According to DFT (PBEsol), full-Heusler Ni2ZrIn has a ρ_calc of 8.88 g/cm^3, a decomposition energy (negative if stable) of 0 meV per atom and an electronic density of states at the Fermi level N(EF) of 0.84 per eV per atom.
At the r2SCAN meta-GGA level, Ni5GeAs (No. 123) shows a ρ_calc of 8.78 g/cm^3, a decomposition energy (negative if stable) of 11 meV per atom, a cohesive energy of the solid of 4.52 eV per atom and an electronic density of states at the Fermi level N(EF) of 0.60 per eV per atom.
At the r2SCAN meta-GGA level, Eu2AgGa7 (No. 115) shows a ρ_calc of 7.41 g/cm^3, a decomposition energy (negative if stable) of -2 meV per atom, a cohesive energy of the solid of 3.20 eV per atom and an electronic density of states at the Fermi level N(EF) of 0.33 per eV per atom.
According to r2SCAN meta-GGA, spinel titanium(IV) sulfide has a ρ_calc of 3.15 g/cm^3, a decomposition energy (negative if stable) of 17 meV per atom, a cohesive energy of the solid of 5.01 eV per atom and an electronic density of states at the Fermi level N(EF) of 0.03 per eV per atom. Experiment gives TiS2 (CdI2 type, P-3m1) a cohesive energy of 326.2 kcal/mol, or 4.715 eV per atom. Experiment gives TiS2 (P-3m1) a density of 3.28 g/cm³.
According to r²SCAN+rVV10, Li2AgBi (No. 216) has a ρ_calc of 7.13 g/cm^3, a decomposition energy (negative if stable) of 40 meV per atom, a cohesive energy of the solid of 2.62 eV per atom and an electronic density of states at the Fermi level N(EF) of 0.01 per eV per atom.
At the r2SCAN meta-GGA level, Cu2ZnIn2S5 (No. 8) shows a ρ_calc of 4.63 g/cm^3, a decomposition energy (negative if stable) of 12 meV per atom and a cohesive energy of the solid of 3.58 eV per atom.
According to r2SCAN meta-GGA, Dy4NiTl (F-43m) has a ρ_calc of 9.85 g/cm^3 and an electronic density of states at the Fermi level N(EF) of 0.94 per eV per atom.
According to r2SCAN meta-GGA, CoTe (P63/mmc) has a ρ_calc of 8.30 g/cm^3, a decomposition energy (negative if stable) of 86 meV per atom, a cohesive energy of the solid of 3.54 eV per atom and an electronic density of states at the Fermi level N(EF) of 0.31 per eV per atom. In the lab, CoTe (P63/mmc) shows a density of 8.8 g/cm³ (hexagonal, 298 K).
According to r2SCAN meta-GGA, K2GeTeO6 (No. 74) has a ρ_calc of 4.68 g/cm^3 and a cohesive energy of the solid of 4.05 eV per atom.
According to r2SCAN meta-GGA, YNbGe (P4/nmm) has a ρ_calc of 6.62 g/cm^3, a decomposition energy (negative if stable) of -37 meV per atom, a cohesive energy of the solid of 5.56 eV per atom and an electronic density of states at the Fermi level N(EF) of 0.33 per eV per atom.
At the r²SCAN+U level, MgCd4S5 (No. 82) shows a ρ_calc of 4.25 g/cm^3 and a decomposition energy (negative if stable) of 8 meV per atom.
At the r²SCAN+rVV10 level, Hg2ZnS3 (No. 36) shows a ρ_calc of 6.70 g/cm^3, a decomposition energy (negative if stable) of 32 meV per atom and a cohesive energy of the solid of 2.52 eV per atom.